clean TiN (100) facet, MoO2Cl2 adsorbed on a full inhibitor layer of ethanol (bound by EtOH → C2H5O* + ½ H2; 6.7 per nm²), less one molecule per cell,, A = 1.78 nm² per cell; transition-state theory on optB88-vdW//r2SCAN+rVV10 (remark: not checked against measurements; with estimated vibrations); Arrhenius desorption activation energy of the intact molecule at 400 °C 3.57 eV; base-10 logarithm of the rate constant for desorption of the intact molecule in s⁻¹ at 250 °C -15.3; base-10 logarithm of the rate constant for desorption of the intact molecule in s⁻¹ at 400 °C -7.6; base-10 logarithm of the rate constant for desorption of the intact molecule in s⁻¹ at 550 °C -2.8
amorphous In-Ga oxide (In:Ga = 1:1), In atom (bonded to 6 O; to 7 O without the defect; 2.24 Å from the defect) at an O vacancy (charge +2; the missing O was bonded to 4 In; nearest metals In at 2.1 Å, In at 2.2 Å, In at 2.5 Å, In at 2.7 Å and Ga at 3.7 Å); HSE06 on r2SCAN geometries (remark: such values missed their lab check, which had only other elements; a learned potential made the glass); ¹¹⁵In quadrupole coupling C_Q (eQV_zz/h) -84 MHz
amorphous In-Ga-Zn oxide (In:Ga:Zn = 10:1:1), In atom (bonded to 5 O; to 4 O without the defect; 2.90 Å from the defect) at interstitial H (charge -1; as a hydroxyl; nearest metals In at 2.6 Å, In at 2.6 Å, In at 2.8 Å, In at 2.9 Å and In at 3.0 Å); HSE06 on r2SCAN geometries (remark: such values missed their lab check, which had only other elements; a learned potential made the glass; it may ionize in a larger cell; metals trap two of the electrons, and in HSE06 such forms are almost never as stable as charge +1; includes a lasting rearrangement of the glass); ¹¹⁵In quadrupole coupling C_Q (eQV_zz/h) 109 MHz
CH2OH adsorbed on Ru(10-11); optB88-vdW//rev-vdW-DF2 (remark: the same calculation in rev-vdW-DF2 missed its lab check); E_form (ref. CH₄(g), H₂O(g), H₂(g)) 0.62 eV
Ir(111)-(2×2)-O (θ = 1/4, fcc sites), O atom (bonded to C, and to Ir of the surface) of intact adsorbed HCOOH, surface concentration Γ = 0.98 nm⁻²; r2SCAN ΔSCF on r2SCAN+rVV10 geometries (remark: not checked against measurements); chemical shift of the oxygen 1s binding energy relative to oxygen bonded to carbon in HCOOH vapour, corrected by adding the work function of the adsorbate-free surface -1.01 eV; initial-state contribution to the O 1s core-level shift relative to O bonded to C in gas-phase HCOOH, with the work function of the adsorbate-free surface added 2.23 eV; core-hole screening part of the O 1s CLS relative to O bonded to C in an isolated HCOOH molecule, with the pre-adsorption surface work function added to the binding energy -3.24 eV
W + Re system (two neutral atoms in free space), lowest state identified, spin-unrestricted SCF; scalar-relativistic PBE0 (remark: unlike r2SCAN's); difference between the numbers of majority- and minority-spin electrons at 0.6 Å 3
gaseous TaCl4(OMe)⁺, doublet, cation of: tetrachloro(methoxo)tantalum; ωB97X-D3(BJ); largest chlorine–tantalum–oxygen bond angle 106 degrees
2-atom Mo cluster on bare Si0.5Ge0.5(100), with buckled dimers (p(2×2)), lowest total energy among the structures sampled, no cluster-surface reaction; rev-vdW-DF2 (remark: the same calculation in r2SCAN+rVV10 missed its lab check; an atom lies within the surface; rests on an intact structure that is metastable against reacting with the surface); E_f/atom, referenced to the bulk metal 1.75 eV; cluster binding energy per atom with respect to atoms in vacuum (> 0 if bound) 5.01 eV
otherwise H-covered Si(110), band of the Si-H stretch of SiH bonded to three Si (3 modes per cell) at the reacting site after the step SiH2Cl2(g) → SiHCl2* + H* (at two bonded surface atoms (bare Si and bare Si)), 1.3 nm² cell; PBEsol (remark: the product may have lower forms); d_avg of the bonds involved in the stretching mode 1.506 Å
single Cu adatom at an A-type step on Cu(111); PBEsol (remark: the same calculation in r2SCAN+rVV10 missed its lab check on metal adatoms); ΔE_ads at the bottom of the step, from the free atom (negative for exothermic adsorption) -3.775 eV
3C-silicon carbide, carbon-site potassium, charge +3, defect conc. 1E20 cm-3, w/o free-carrier scattering; r2SCAN + T-matrix and Boltzmann transport (remark: this method missed its lab check on dopants that give free carriers); average phonon-defect relaxation rate 1/τ at 2 THz, mass mismatch only 0.064 ns⁻¹; average phonon-defect relaxation rate 1/τ at 3 THz, mass mismatch only 0.37 ns⁻¹; average phonon-defect relaxation rate 1/τ at 4 THz, mass mismatch only 1.4 ns⁻¹; average phonon-defect relaxation rate 1/τ at 6 THz, mass mismatch only 13 ns⁻¹; average phonon-defect relaxation rate 1/τ at 8 THz, mass mismatch only 61 ns⁻¹; average phonon-defect relaxation rate 1/τ at 12 THz, mass mismatch only 27 ns⁻¹
HfO2 [Pca21], interstitial H, in the lowest form on its migration path; PBEsol (remark: not checked against measurements); ΔV_rel (q = -1, EF = EV) 3.6 Å3; V_rel (q = -1, EF = CBM) 1.7 Å3
acetic acid adsorbed on amorphous Al2O3 with 7.2 F per nm², 0.90 intact molecules per nm²; r2SCAN+rVV10 (remark: not checked against measurements; one small patch, and a learned potential made the glass; the surface is metastable, as it has a lower form); energy of adsorption, negative when adsorption is favorable -1.86 eV
single H trapped at an O vacancy in amorphous In–Ga–O with an In:Ga cation ratio of 1:5; DD-PBE0 (remark: a learned potential made the glass; not checked against measurements; some of its traps are shallow in r2SCAN, and may ionise in a larger cell); standard deviation of the (+1/-1) charge transition level over sites 0.28 eV; site-to-site variation (standard deviation) of the +1/-1 level, after any energetically favourable hop at each charge 0.30 eV
α-cristobalite SiO₂(101) with a single-silanol surface concentration of 4.9 × 10¹⁴ cm⁻², reaction O-SiHCl2* + NH2 → O-SiCl2* + NH3 (hydrogen abstraction by a radical; following O-H* + SiHCl3 → O-SiHCl2* + HCl; the grafted Si is bonded to one O of the surface), in-plane supercell area of 1.63 nm²; transition-state theory on HSE06-D3(BJ)//r2SCAN+rVV10 (remark: not checked against measurements; depends by tenths of an eV on whether the radical is hydrogen-bonded; depends on whether the radical takes a hydrogen bond); log10 reaction rate (s⁻¹ per free site, from the gas, 1 Torr, 100 °C) 2.8; log10 reaction rate (s⁻¹ per free site, from the gas, 1 Torr, 200 °C) 3.1; log10 reaction rate (s⁻¹ per free site, from the gas, 1 Torr, 300 °C) 3.2; log10 reaction rate (s⁻¹ per free site, from the gas, 1 Torr, 400 °C) 3.4
molybdenum phosphide [P6̄m2, no. 187], copper diffusion via vacancies, on the Mo sublattice, in a pair with one Mo vacancy; r2SCAN (remark: a structure wasn't relaxed in its final electronic state); Bader charge on Cu in the most stable configuration 0.41 e; m_Cu, lowest-energy state 0.0 μB; relaxation volume in the lowest-energy state -1.7 Å3; shortest Cu-P distance in the lowest-energy state 2.44 Å; shortest Cu-Mo distance in the lowest-energy state 3.10 Å
gas-phase dissociative ionization e⁻ + TeCl(NMe2) → Te(NMe2)⁺ + Cl + 2 e⁻; B2GP-PLYP-D3(BJ)//ωB97X-D3(BJ) (remark: not checked against measurements); thermodynamic threshold energy at 0 K 10.08 eV
Ti impurity at the Σ5 (310)[001] symmetric tilt grain boundary in face-centered cubic Rh, solute swapped for a Rh atom 0.6 Å from the plane of the boundary, one per 0.91 nm² of boundary area; r2SCAN (remark: this method missed its lab check); impurity segregation energy with respect to the substitutional position in bulk Rh (negative = attractive) 0.28 eV
C dangling bond (backed by three Si, a C adatom over a second-layer C) near the interface of nitrided SiO2 on the polar faces of 4H-SiC, 0.4 Å into the amorphous SiO2 from interface 1, the Si face, (0001), of 4H-SiC against nitrided SiO2; HISS (remark: one site in one model; the same calculation in HSE06 missed its lab check); effective U for charge state 0 0.85 eV
atomic O adsorbed on fluorinated bixbyite In2O3(111), with 3.4 bridging F per nm², at an adsorbate coverage of 0.56 per square nanometre; r2SCAN+rVV10 (remark: not checked against measurements; a bond of the surface opens); energy of adsorption, negative when adsorption is favorable -2.14 eV; adsorption energy with respect to 1/2 O₂(g) 0.70 eV
the third transition state in the aqueous cleavage of the Si-N bond of SiH(NH2)2-NHSiH3 (a cluster model of hydrogen-rich nitride or polysilazane) by water, 3 further explicit waters, in pure water, associative path; at this point: H transfer; B3LYP-D4/C-PCM; distance between the central Si and the leaving N 2.048 Å; imaginary frequency magnitude 753 cm-1
aqueous oxidation of the Si-Si bond of SiH(OH)-Si on an edge of a ten-atom cage cut from silicon and capped with H, as on a (100) face (a cluster model of silicon) by peracetic acid, extra explicit H2O: 3, etchant: 1 mol/L, reaction type: multistep oxidation; r2SCAN-D4/SMD//B3LYP-D4 (remark: this method missed its lab check); G(reactant complex) − G(separated reactants) at 25 °C 13.7 kJ mol⁻¹; free energy of TS1 with respect to the isolated reactants at 25 °C (Si–O formation with 3 H transfers) 59.8 kJ mol⁻¹; ΔGIM relative to the sum of the isolated reactants (adduct intermediate, T = 25 °C) 40.8 kJ mol⁻¹; Gibbs energy of the second transition state relative to the separated reactants (2 Si-O bonds form, Si-Si breaks and O-O breaks, 25 °C) 44.1 kJ/mol; product-complex free energy at 25 °C, referenced to the free reactants -477.2 kJ mol⁻¹
an adlayer of Cp on Co/Si-terminated CoSi2(110), 1.62 nm² cell; rev-vdW-DF2; work function at an adsorbate density of 2.5 nm⁻² 3.60 eV; Δq_Bader per adsorbate (mean, negative for electron gain) at 2.5 nm⁻² -1.56 e; work function at an adsorbate density of 3.7 nm⁻² 3.85 eV; Δq_Bader per adsorbate (mean, negative for electron gain) at 3.7 nm⁻² -1.24 e; work function at an adsorbate density of 4.9 nm⁻² 4.55 eV; Δq_Bader per adsorbate (mean, negative for electron gain) at 4.9 nm⁻² -1.25 e
gaseous MoF5(OtBu); PBE0-D3(BJ); permanent dipole moment 6.24 D; E_HOMO -9.93 eV; theoretical frontier orbital energy gap 5.53 eV; zero-point vibrational correction 362.9 kJ mol⁻¹; S° at T = 298 K 502 J/(mol K); harmonic wavenumber of the strongest infrared band 706 cm-1
gas-phase reaction TiEt(NMe2)3 → Ti(NMe2)3 + Et; a collision-limit estimate on PBE0-D3(BJ) (remark: not checked against measurements); upper bound on log10(k∞/s⁻¹) at 200 °C -6.8; upper bound on log10(k∞/s⁻¹) at 300 °C -2.2; upper bound on log10(k∞/s⁻¹) at 400 °C 1.0
IrSi [Pnma], C migration by the interstitial mechanism; r2SCAN (remark: not checked against measurements); 3D migration energy barrier Em without zero-point correction 1.61 eV; activation barrier for 3D migration including zero-point vibrational energy 1.57 eV
cubic diamond (carbon), fluorine at a substitutional site, charge -1, spin 1, about C3v symmetry, nucleus: C with 4 C at 1.46 to 1.55 Å, 1.46 Å from the atom with the most spin, mean of 3 alike; HSE06; ¹³C hyperfine A-tensor eigenvalue closest to zero -10.3 MHz; intermediate-magnitude principal value of the ¹³C hyperfine tensor -11.7 MHz; largest-magnitude principal value of the ¹³C hyperfine tensor -12.1 MHz; core contribution to A_iso(¹³C) 1.41 MHz
wurtzite GaN:Be (12.5% of cation sites) with compensating N vacancies (4.17% of N sites), zero stress, one Ga₄₂Be₆N₄₆ special quasirandom structure (SQS); r2SCAN+rVV10; mean Bader charge on Ga atoms 1.65 e; mean Bader charge on Be atoms 1.72 e; mean Bader charge on N atoms -1.73 e
β-gallium oxide, defect pair of an interstitial hydrogen atom and a vacancy on the oxygen sublattice, at the O site with 3 Ga neighbors (average distance 1.91 Å), spin moment 1 μB in the +2 charge state and 0 μB in the +1 charge state, with the +1 charge state in a metastable structure; HISS (remark: one charge is never the lowest (negative U); the pair isn't bound at some charges; such barriers missed their lab check, and real ones can be far lower); height of the crossing point above the initial-state minimum in the configuration coordinate diagram, electron capture at q = +2 0.28 eV; Marcus barrier for electron capture in charge state +2 0.18 eV
amorphous Ga-Zn oxide (Ga:Zn = 1:2), Ga atom (bonded to 4 O; 3.86 Å from the defect) at interstitial H (charge +1; as a hydroxyl; nearest metals Ga at 2.4 Å, Zn at 2.5 Å, Zn at 2.5 Å, Zn at 2.6 Å and Zn at 2.8 Å); r2SCAN (remark: such values missed their lab check; a learned potential made the glass; includes a lasting rearrangement of the glass); ⁷¹Ga C_Q -17.3 MHz; electric field gradient asymmetry parameter 0.80
antiphase boundary on (1 1 1) with displacement vector 1/2[1 -1 0] in L12 Al3Sc; PBEsol (remark: not checked against measurements); anti-phase boundary energy (APBE) 0.559 J m-2
vacancy of S beside a vacancy of S across the layer in free-standing monolayer GeS (puckered); rev-vdW-DF2 (remark: an unsure charge correction; its spin or shape changed in this method; such values missed their lab check); double donor level (+2/+1) above Ev -0.51 eV; double donor level (+2/+1) below Ec 2.17 eV; (+2/+1) charge transition level relative to the vacuum level -5.67 eV